{"compound": "Mn3InGaAl", "space_group": "#6", "method": "DFT (LDA)", "DOS near EF (about ±0.4 eV) [states/eV per atom]": 0.695, "spin polarization near the Fermi level [%]": -36.23, "maximum local spin moment [μB]": 2.700}
{"compound": "Pd3Au12In", "space_group": "#123", "method": "r2SCAN+SOC", "DOS near EF (about ±0.4 eV) [states/eV per atom]": 0.303}
{"compound": "Cs2TaClBr5", "space_group": "#107", "system": "vanadium at the Ta position, 1-in-4 replacement", "method": "DFT (PBEsol)", "DOS near EF (about ±0.4 eV) [states/eV per atom]": 0.504, "spin polarization near the Fermi level [%]": 60.81, "total magnetic moment per cell [μB]": 4, "maximum local spin moment [μB]": 1.919}
{"compound": "NiAs-type TiSe", "space_group": "P63/mmc", "system": "Hf substituting for Ti, 1 in 18", "method": "DFT (r2SCAN)", "DOS near EF (about ±0.4 eV) [states/eV per atom]": 0.655}
{"compound": "Sr2Ir2InSi", "space_group": "#99", "system": "neutral Sr monovacancy (9-fold site), 24 atoms/cell", "method": "DFT (r2SCAN)", "DOS near EF (about ±0.4 eV) [states/eV per atom]": 0.367}
{"compound": "TiNbMo2", "space_group": "#225", "system": "neutral antisite Ti on the Nb sublattice, 32 atoms/cell", "method": "DFT (PBEsol)", "DOS near EF (about ±0.4 eV) [states/eV per atom]": 1.167}
{"compound": "Ag2Cu7", "space_group": "P-31m", "system": "neutral Cu vacancy (next to 6 Ag and 6 Cu), 27-atom cell", "method": "DFT (r2SCAN)", "DOS near EF (about ±0.4 eV) [states/eV per atom]": 0.276}
{"compound": "Mn6N", "space_group": "#12", "method": "SCAN", "DOS near EF (about ±0.4 eV) [states/eV per atom]": 1.107}
{"compound": "Pd5Si", "space_group": "#63", "method": "r2SCAN+rVV10", "DOS near EF (about ±0.4 eV) [states/eV per atom]": 0.642}
{"compound": "beta-MoGe2", "space_group": "I4/mmm", "system": "Sn substituting for Ge, 1 in 18", "method": "r2SCAN+SOC", "DOS near EF (about ±0.4 eV) [states/eV per atom]": 0.204}
{"compound": "Ti7C3N4", "space_group": "#166", "method": "DFT (LDA)", "DOS near EF (about ±0.4 eV) [states/eV per atom]": 0.329}
{"compound": "LaAu3In4", "space_group": "#123", "system": "Pt at the Au position (5-fold site), 1-in-12 replacement", "method": "hybrid DFT (HSE06)", "DOS near EF (about ±0.4 eV) [states/eV per atom]": 0.366}
{"compound": "CaMg8Pd4", "space_group": "#12", "method": "BEEF-vdW", "DOS near EF (about ±0.4 eV) [states/eV per atom]": 0.417}
{"compound": "hexagonal ZrP", "space_group": "P63/mmc", "method": "v2-sregTM", "DOS near EF (about ±0.4 eV) [states/eV per atom]": 0.310}
{"compound": "ZrTa4C3", "space_group": "#194", "system": "Sn at the Ta position (6-fold site), Sn doping level: 4.17%", "method": "DFT (r2SCAN)", "DOS near EF (about ±0.4 eV) [states/eV per atom]": 0.453}
{"compound": "Ti5Mo5Ge3Si3", "space_group": "#8", "system": "neutral antisite Mo on the Ti sublattice (next to 3 Ge, 1 Mo and 2 Si), 32 atoms/cell", "method": "HSE12s", "DOS near EF (about ±0.4 eV) [states/eV per atom]": 0.471}
{"compound": "ScZnVO4", "space_group": "Imma", "system": "S substituting for O (next to 2 Sc, 1 V and 1 Zn), 1 in 16", "method": "r2SCAN+D3(BJ)-ATM", "remark": "doubtful: the cells may differ in a second way, such as a distortion that only some of them made, so their differences needn't come from the stated change", "DOS near EF (about ±0.4 eV) [states/eV per atom]": 0.105}
{"compound": "Mn2Ni5Si", "space_group": "#55", "method": "DFT (PBEsol)", "DOS near EF (about ±0.4 eV) [states/eV per atom]": 0.618, "spin polarization near the Fermi level [%]": -15.26, "maximum local spin moment [μB]": 3.283}
{"compound": "VMo4Ge3", "space_group": "#15", "system": "neutral Mo monovacancy, 32 atoms/cell", "method": "DFT (PBEsol)", "DOS near EF (about ±0.4 eV) [states/eV per atom]": 0.657}
{"compound": "eta2-AlCu", "space_group": "C2/m", "method": "DFT (r2SCAN)", "DOS near EF (about ±0.4 eV) [states/eV per atom]": 0.198}
{"compound": "Y6AuAg5", "space_group": "#10", "system": "La at the Y position (14-fold site), 1-in-12 replacement", "method": "HSE12", "DOS near EF (about ±0.4 eV) [states/eV per atom]": 0.518}
{"compound": "Pt2Al3", "space_group": "#164", "system": "Zn at the Al position (11-fold site), 1-in-27 replacement", "method": "rev-vdW-DF2", "DOS near EF (about ±0.4 eV) [states/eV per atom]": 0.200}
{"compound": "LaRuCoB2", "space_group": "#119", "system": "neutral La monovacancy, 25 atoms/cell", "method": "DFT (r2SCAN)", "DOS near EF (about ±0.4 eV) [states/eV per atom]": 0.475}
{"compound": "RhPdO2", "space_group": "#166", "system": "neutral Rh monovacancy, 28 atoms/cell", "method": "hybrid DFT (HSE06)", "remark": "doubtful: a missing or small moment may come from starting with too little spin, or none", "DOS near EF (about ±0.4 eV) [states/eV per atom]": 0.341}
{"compound": "Hf2NbS3Te3", "space_group": "#156", "system": "Bi at the Te position (site 2 of 3), 1-in-12 replacement", "method": "DFT (LDA)", "DOS near EF (about ±0.4 eV) [states/eV per atom]": 0.462}
{"compound": "Ti2MoSi2", "space_group": "#127", "system": "Cr at the Mo position, 1-in-6 replacement", "method": "DFT (PBEsol)", "DOS near EF (about ±0.4 eV) [states/eV per atom]": 0.528}
{"compound": "ScGe", "space_group": "P21/m", "method": "DFT (PBEsol)", "DOS near EF (about ±0.4 eV) [states/eV per atom]": 0.512}
{"compound": "ordered HfTa0.5Nb0.5C2", "space_group": "#166", "system": "neutral antisite Ta on the Nb sublattice, 32 atoms/cell", "method": "DFT (PBEsol)", "DOS near EF (about ±0.4 eV) [states/eV per atom]": 0.286}
{"compound": "Ge3Sb2SeTe5", "space_group": "#8", "system": "neutral Cu in an interstitial position, 33 atoms/cell", "method": "optB88-vdW", "DOS near EF (about ±0.4 eV) [states/eV per atom]": 0.378}
{"compound": "Ru2NiCuAl4", "space_group": "#8", "method": "hybrid DFT (HSE06)", "DOS near EF (about ±0.4 eV) [states/eV per atom]": 0.214}
{"compound": "Co2Ge", "space_group": "#129", "system": "neutral antisite Co on the Ge sublattice, 24 atoms/cell", "method": "DFT (PBEsol)", "DOS near EF (about ±0.4 eV) [states/eV per atom]": 1.103, "spin polarization near the Fermi level [%]": -53.42, "total magnetic moment per cell [μB]": 18.01, "maximum local spin moment [μB]": 1.748}
{"compound": "Ir3Si", "space_group": "I4/mcm", "system": "Ge substituting for Si, 12.5% Ge", "method": "hybrid DFT (HSE06)", "DOS near EF (about ±0.4 eV) [states/eV per atom]": 0.381}